Simulation summary

According to DFT-PBEsol, tetragonal ZnBeSe₂ (I4̄2d) has a mean atomic volume of 19.4 Å³/atom.
According to SevenNet-0 (machine-learned potential), rhombohedral Ta₂Ca₃O₈ (R3̄m) has a formation energy from the elements of -2.97 eV per atom.
At the DFT (r2SCAN) level, trigonal ordered InP₀.₅As₀.₂₅Sb₀.₂₅ (P3m1) (-1% isotropic strain within the (0001) plane) shows an a-axis length of 4.272 Å, a lattice constant c of 14.31 Å, a ρ_calc of 5.272 g/cm³, an avg. NN distance r_NN of 2.609 Å, a smallest first-neighbour distance of antimony of 2.734 Å and a longest Sb–neighbour distance in the first coordination sphere of 2.829 Å.
According to DFT (r2SCAN), tetragonal Zn₃Pt₂Rh (P4/mmm) has a mean atomic volume of 13.8 Å³/atom.
At the PET-OMat-S (machine-learned potential) level, cubic SnPd₂Hf (Fm3̄m) (using the LiPd₂Sn cell parameters) shows a wavenumber of the lowest-lying optical phonon at the Brillouin zone centre (negative if imaginary) of 124.4 cm-1.
At the PET-OMat-S (machine-learned potential) level, orthorhombic AuCuPd₂Ba₄P₄ (Imm2) shows a Voigt–Reuss–Hill shear modulus of 27.69 GPa, a Young's modulus (Voigt–Reuss–Hill average) of 72.05 GPa, a max. Γ phonon freq. (computed cell) of 269.1 cm-1, a ΔH_mix relative to Ba₂PdCuP₂ (P6̄m2) and Ba₂PdAuP₂ (P6̄m2) of -2.302 meV/atom, an isotropic Poisson ratio (VRH) of 0.301 and a polycrystalline longitudinal elastic wave velocity v_l of 3.914 km/s.
According to PBEsol+DMFT, tetragonal AlNi₂Mo (P4/mmm) (shear strain of +4.5% between the [110] and [001] directions) has a largest persistent d-electron local moment in the paramagnet of 0.111 μ_B, a max. d-shell μ_inst of 1.775 μ_B and a quasiparticle mass enhancement of 1.257.
According to r²SCAN+D3(BJ), SiSSe (C2/m) (-1.5% biaxial strain in the (001) plane) has a wavenumber of the lowest-lying optical phonon at the Brillouin zone centre (negative if imaginary) of 62.73 cm-1.
At the DFT-PBEsol level, tetragonal iron hemiboride shows a magnetic moment of 1.08 Bohr magnetons per atom. Experimentally, it has a saturation moment per atom of 1.28 μB (Al2Cu type, bulk magnetic measurements).
At the DFT-PBEsol level, rhombohedral TiSiCSn (R3m) shows a formation energy from the elements of 0.57 eV per atom.
According to GFN1-xTB (tight binding), PbSi5C6 (Pmm2) has a bulk modulus of 187 GPa.
At the PET-OMAD-S (machine-learned potential) level, rhombohedral ordered Cd₀.₂Hg₀.₂Zn₀.₆S (R3m) shows a bulk modulus of 67 GPa.
At the DFT (LDA) level, monoclinic LaSr₂NaSe₄ (P2/m) shows a formation energy from the elements of -1.90 eV per atom.
At the PET-MAD-S 1.6 (machine-learned potential) level, rhombohedral Ca₃GeN₃ (R3̄) shows a stiffness matrix element C44 of 59.61 GPa, an isotropic Poisson ratio (VRH) of 0.216, a polycrystalline longitudinal elastic wave velocity v_l of 6.838 km/s, an isotropic aggregate V_S of 4.117 km/s and a θ_D from the mean sound velocity of 537.3 K.
At the SCAN level, B3 magnesium selenide (-0.75% isotropic strain within the (110) plane) shows a mean atomic volume of 25.9 Å³/atom.
According to DFT (r2SCAN), tetragonal InBAl₂Sb₄ (I4̄) has a wavenumber of the lowest-lying optical phonon at the Brillouin zone centre (negative if imaginary) of 65.41 cm-1.